With r2SCAN + SOC, we obtain for sulvanite Cu3NbTe4 (remark: The undoped crystal's own electrons and holes change the coefficient by 10 μV/K or more up to 10¹⁸ per cm³ at 900 K, and the second set's often at heavier doping and lower temperature too. Those values hang on the gap, and on giving electrons and holes the same relaxation time. r2SCAN usually makes a gap too narrow. HSE06 gives these bands a gap of 1.41 eV) a undoped carriers of each sign (600 K) of 7.4e+15 per cm³ and a undoped carriers of each sign (900 K) of 4.2e+17 per cm³.
With HSE06 + SOC, we obtain for Ba2ZnAsN (P21/m) a undoped carriers of each sign (900 K) of 5.3e+16 per cm³.
Calculations on pyrite-type PtAs2 with HSE06 + SOC yield a undoped carriers of each sign (600 K) of 8.3e+16 per cm³ and a undoped carriers of each sign (900 K) of 1.4e+18 per cm³.
With r2SCAN + SOC, we obtain for Cs2Ni3S4 (P63/mmc) (remark: The undoped crystal's own electrons and holes change the coefficient by 10 μV/K or more up to 10¹⁹ per cm³ at 900 K, and the second set's often at heavier doping and lower temperature too. Those values, of which some even have their sign reversed, hang on the gap, and on giving electrons and holes the same relaxation time. r2SCAN usually makes a gap too narrow. HSE06 gives these bands a gap of 2.37 eV) a undoped carriers of each sign (600 K) of 2.1e+16 per cm³ and a undoped carriers of each sign (900 K) of 1.5e+18 per cm³.
With HSE06 + SOC, we obtain for TiRuRhGa (F-43m) a undoped carriers of each sign (300 K) of 3.8e+18 per cm³, a undoped carriers of each sign (600 K) of 2.7e+19 per cm³ and a undoped carriers of each sign (900 K) of 6.8e+19 per cm³.
Calculations on ZnGa2SiAs4 (I-42m) with r2SCAN + SOC yield a undoped carriers of each sign (600 K) of 1.9e+14 per cm³ and a undoped carriers of each sign (900 K) of 2.2e+16 per cm³.
With HSE06 + SOC, we obtain for Rb2TeI6 (Fm-3m) a undoped carriers of each sign (900 K) of 1.5e+16 per cm³.
Calculations on Ca3GeN3 (R-3) with HSE06 + SOC yield a undoped carriers of each sign (900 K) of 8e+16 per cm³.
With HSE06 + SOC, we obtain for Ba2Pb (Pnma) a undoped carriers of each sign (300 K) of 4.3e+16 per cm³, a undoped carriers of each sign (600 K) of 2.4e+18 per cm³ and a undoped carriers of each sign (900 K) of 1.4e+19 per cm³.
Calculations on Bi2Se2S (R3m) with r2SCAN + SOC (remark: The undoped crystal's own electrons and holes change the coefficient by 10 μV/K or more up to 10¹⁸ per cm³ at 300 K, up to 10¹⁹ at 600 K and up to 10²⁰ at 900 K, and the second set's often at heavier doping and lower temperature too. Those values, of which some even have their sign reversed, hang on the gap, and on giving electrons and holes the same relaxation time. r2SCAN usually makes a gap too narrow. HSE06 gives these bands a gap of 0.38 eV) yield a undoped carriers of each sign (300 K) of 5.8e+16 per cm³, a undoped carriers of each sign (600 K) of 2.4e+18 per cm³ and a undoped carriers of each sign (900 K) of 1.3e+19 per cm³.
With r2SCAN + SOC, we obtain for Cu2MgSiSe4 (I-42m) a undoped carriers of each sign (900 K) of 2.7e+16 per cm³.
With HSE06 + SOC, we obtain for Sr2CdAs2 (Cmc21) a undoped carriers of each sign (600 K) of 1.2e+14 per cm³ and a undoped carriers of each sign (900 K) of 1.2e+16 per cm³.